First-principles data

Crystal, Symmetry, System, Theory, G₀W₀ margin of the topological class [eV], Signed inversion gap at the G0W0 level (negative when bands are inverted) [eV]
ZnSnSb2, I-42d, start: HSE06, G0W0@HSE06 with spin-orbit coupling, 0.39, 0.39